Simulation summary

Within PBEsol, Mn substituting for Al in B2 CoAl (space group Pm-3m) (6.25% Mn) is found to have an electronic density of states near the Fermi level (within about 0.4 eV) of 0.501 states/eV per atom, a near-EF spin polarization of 18.14 %, a total spin moment ms of the cell of 4.891 μ_B and a maximum spin magnetic moment on a single atom of 3.029 μ_B. The (10-10) surface of hexagonal MgLaPd (space group P-62m) (thickness t = 13.2 Å) was studied in HISS, where its electronic density of states near the Fermi level (within about 0.2 eV) equals 0.676 states/eV per atom. The neutral ruthenium vacancy in ThCr2Si2-type BaRu2As2 (simulation box of 25 atoms) was studied in PBEsol, where its electronic density of states near the Fermi level (within about 0.4 eV) equals 0.480 states/eV per atom. Within BEEF-vdW, the neutral scandium vacancy (12-fold site) in monoclinic Sc5NCl8 (space group C2/m) (simulation box of 28 atoms) (remark: doubtful: the moment doesn't fit the electron count, so bands are partly filled on this k-mesh) is found to have a total spin moment ms of the cell of 0.692 μ_B and a maximum spin magnetic moment on a single atom of 0.108 μ_B. The (10-10) surface of hexagonal Ti2Si (space group P-62m) (thickness t = 17.7 Å) was studied in LDA, where its electronic density of states near the Fermi level (within about 0.2 eV) equals 0.860 states/eV per atom. Within HSE06, the (10-10) surface of rhombohedral W6Ag (space group R-3) (thickness t = 6.9 Å) is found to have an electron work function of 4.69 eV. Within r²SCAN+D3(BJ), a sheet of BiSBr (space group P21/m) (3 layers) is found to have an EA of 4.86 eV. Within HSE06, alpha-TeO2 (space group P41212) is found to have a theoretical largest Eg near the Fermi energy of 4.156 eV and a theoretical gap between the highest occupied and lowest unoccupied levels of 4.156 eV. Experimentally, TeO2 (P41212) has an optical gap of 3.75 eV (α). The neutral antimony vacancy (4-fold site) in tetragonal Ba2ScPd4Sb3 (space group P-4m2) (30-atom supercell, elemental reference states) was studied in r2SCAN, where its defect formation energy equals 4.02 eV. Within optB88-vdW, Si substituting for Al in Ta2NiAl3 (space group R-3m) (1 in 12) is found to have an electronic density of states near the Fermi level (within about 0.4 eV) of 0.493 states/eV per atom. The neutral gallium vacancy (site 1 of 3) in monoclinic Ga3AlN3P (space group Pm) (simulation box of 32 atoms) was studied in revPBE0, where its theoretical largest Eg near the Fermi energy equals 0.479 eV and its theoretical gap between the highest occupied and lowest unoccupied levels equals 0.000 eV. Within HSE06, a (100) film of MoB (about 8 Å thick, with W for the outermost Mo) is found to have an electron work function of 4.80 eV. Within r²SCAN+SOC, the (311) surface of Pt (space group Fm-3m) (9.5 Å film) is found to have an electronic density of states near the Fermi level (within about 0.2 eV) of 1.564 states/eV per atom. trigonal TiNbCAs (space group P-3m1) was studied in r2SCAN, where its unit-cell parameter a equals 3.281 Å and its c equals 11.86 Å. Scandium replacing zirconium in trigonal ZrRuI6 (space group P31m) (substituted fraction x = 1/6) was studied in r²SCAN+rVV10 (remark: doubtful: it includes the strain energy of another functional's geometry), where its substitution energy E_sub equals -0.15 eV. A sheet of Ga4Se3S (space group C2/m) (2 layers) was studied in r²SCAN-L, where its me* equals 0.22 mₑ. The (11-20) surface of LiGeBiTe3 (space group P3m1) (4.3 Å film) was studied in LAK (remark: doubtful: it includes the strain energy of another functional's geometry), where its surface energy γ equals 0.11 J/m2. Within HSE06, the (110) surface of CsCl-type GdCu (thickness t = 12.2 Å) (remark: doubtful: it includes the strain energy of another functional's geometry) is found to have a surface energy γ of 0.99 J/m2. Within PBEsol, the (100) surface of orthorhombic CdHgZn3Se5 (space group Imm2) (thickness t = 4.1 Å) is found to have a theoretical Eg of 1.69 eV. Zn substituting for Ga in Ba2Pt5Ga4 (space group Fmmm) (1 in 12) was studied in r²SCAN+SOC (remark: doubtful: it includes the strain energy of another functional's geometry), where its substitution energy E_sub equals 0.32 eV. Within PBEsol, platinum replacing nickel (next to 6 Cu and 6 Ni) in trigonal NiCu3Al2 (space group P3m1) (with 16.7% platinum) is found to have a unit-cell parameter a of 2.666 Å, a c of 24.43 Å, an average bond length at the dopant site (12 nearest neighbors) of 2.616 Å and a change in average atomic volume of 1.054 %. Within TM, molybdenum replacing aluminum in D0c Pt3Al (substituted fraction x = 1/8) (remark: doubtful: it includes the strain energy of another functional's geometry) is found to have a substitution energy E_sub of 1.49 eV. Within PET-MAD-S 1.6 (machine-learned potential), the (110) surface of Li2CaBr4 (space group C2/m) (4.0 Å film) is found to have a surface energy γ of 0.23 J/m2. Within LDA, tetragonal Ni5GeSi (space group P4/mmm) is found to have an electronic density of states near the Fermi level (within about 0.4 eV) of 0.465 states/eV per atom. Sodium replacing niobium (12-fold site) in tetragonal Nb5Te4 (space group I4/m) (substituted fraction x = 1/15) was studied in r2SCAN, where its substitution energy E_sub equals 2.02 eV. The (110) surface of cubic Ba2AuP (space group Fm-3m) (thickness t = 11.0 Å) was studied in HSE06, where its IP equals 3.16 eV. Within WC, trigonal Ba3Sr2In4 (space group P-3m1) is found to have an electronic density of states near the Fermi level (within about 0.2 eV) of 0.669 states/eV per atom. trigonal Pb5CdS6 (space group P-3m1) was studied in r2SCAN, where its orientationally averaged effective hole mass (harmonic average) equals 0.229 mₑ. rhombohedral Sc2SbS (space group R-3m) was studied in SevenNet-l3i5 (machine-learned potential), where its volume equals 21.5 Å3/atom. An atomically thin sheet of monoclinic ScOI (space group C2/m) (1-layer-thick film) was studied in rVV10, where its me* equals 1.20 mₑ. Within r2SCAN, the (110) surface of tetragonal Ti3Ru2Pt (space group P4/mmm) (thickness t = 4.4 Å) (remark: doubtful) is found to have an electronic density of states near the Fermi level (within about 0.2 eV) of 0.717 states/eV per atom. Within LDA, a sheet of Ge2SeTe (space group Pmc21) (1 layer) (remark: doubtful: it includes the strain energy of another functional's geometry) is found to have a formation energy per atom of 0.01 eV atom⁻¹.